{"compound": "SiO2 (amorphous, dried, strained and exposed Si, free OH: 1.4/nm²)", "system": "N atom (bonded to N and C, and to Si of the surface) of intact adsorbed benzotriazole, adsorbate coverage of 0.69 per nm²", "method": "HSE06 ΔSCF on r2SCAN+rVV10 geometries", "remark": "not checked against measurements; one small patch, and a learned potential made the glass; the surface is metastable, as it has a lower form", "core-level N 1s binding-energy shift (relative to N bonded to N and C in gaseous benzotriazole) [eV]": 2.42}